First-principles data

## fluorinated wurtzite ZnO(10-10) with 11.9 F per nm², surface Zn atom (bonded to 2 F and O, and to F of the adsorbate; 1.1 Å below the adsorbate-free surface's top heavy atom) beside reacted F2 (split into 2 × F (on Zn)), surface concentration Γ = 0.75 nm⁻²
HSE06 ΔSCF on r2SCAN+rVV10 geometries results
remark: its lab check passed, but had no case like this; the surface is metastable, as it has a lower form; its calibration, in a metal, may not carry over; other products may be lower
Zn 2p3/2 core ionization energy (relative to the vacuum level of the surface with no adsorbate, calibrated using one experimental peak): 1029.28 eV